DFT-HSE06 predicts that AlTeS (space group Cmcm) (at 4.5 GPa) has a mean atomic volume of 21.3 Å³ per atom.
DFT-PBEsol predicts that In4MgAs4Se (space group #160) has a mean atomic volume of 27.9 Å³ per atom.
r2SCAN+D3(BJ)+SOC gives WReS3Se (space group P3m1) a N(E) within ~0.2 eV of E_F of 0.472 states/eV per atom.
optB88-vdW predicts that Sc2SeS (space group P63/mmc) has a mean atomic volume of 19.0 Å³ per atom.
rVV10 predicts that ZrHfS2Se2 (space group #8) (+3% uniaxial deformation along [010], cell otherwise fixed) has a calculated lowest direct bandgap of 0.746 eV.
DFT-r2SCAN predicts that AlAgPdPt (space group #99) has a basal-plane resistivity scaling figure of merit (ρ_0λ) of 12.76 10⁻¹⁶ Ω m² and a ρλ product along [001] of 9.337 10⁻¹⁶ Ω m².
r2SCAN+SOC predicts that Ga2Ca3Sr (space group #99) (remark: doubtful) has a N(E) within ~0.2 eV of E_F of 0.653 states/eV per atom.
DFT (LDA) gives CdZn3Ca2Se4Te2 (space group #1) (remark: doubtful: it includes the strain energy of another functional's geometry) a formation energy of -0.88 eV/atom.
DFT-r2SCAN gives hexagonal Pd2Ge (space group P-62m) (-1% biaxial strain in the (0001) plane) a lattice parameter a of 6.608 Å, a c lattice constant of 3.566 Å, a density ρ of 10.55 g/cm3, a ⟨d_NN⟩ of 2.514 Å, a distance from palladium to the closest atom in its first coordination shell of 2.459 Å and a longest Pd bond length in the first coordination shell of 2.913 Å. In the lab, unstrained Pd2Ge (Fe2P type, P-62m) shows a density of 10.69 g/cm³ (X-ray density). In the lab, unstrained Pd2Ge (Fe2P type, P-62m) shows a = 6.673, c = 3.386 Å.
DFT-r2SCAN gives ZnCuAg2 (space group #12) a lowest zone-center optical phonon frequency (negative if imaginary) of 84.23 cm⁻¹.
MACE-MPA-0 (machine-learned potential) predicts that ZnCuPtSc (space group #216) has a Hill-averaged shear modulus G_H of 17.41 GPa, a Hill-averaged Young's modulus of 49.68 GPa, an elastic stiffness coefficient c11 of 167.4 GPa, an elastic stiffness coefficient c12 of 59.78 GPa, an elastic stiffness coefficient c13 of 112.7 GPa and an elastic stiffness coefficient c33 of 114.8 GPa.
MACE-MPA-0 (machine-learned potential) gives calcium trisulfide (space group #41) (remark: doubtful: it relaxed to a cell whose proportions differ from the given one's by over 8%) a mean atomic volume of 23.4 Å³ per atom.
HSEsol gives Pd2B (space group #58) (uniaxial [001] strain of +2%) a lowest zone-center optical phonon frequency (negative if imaginary) of 102.3 cm⁻¹.
MACE-MPA-0+D3(BJ) (machine-learned potential) gives hafnium nitride iodide (space group #129) a formation energy of -1.57 eV/atom.
DFT-r2SCAN predicts that Pb2NaKBr6 (space group #146) (+2.4% uniaxial deformation along [1-100], cell otherwise fixed) has a calculated energy gap of 3.14 eV.
DFT-r2SCAN predicts that YZn3Al2 (space group P6/mmm) has a ρλ product along [001] of 11.08 10⁻¹⁶ Ω m².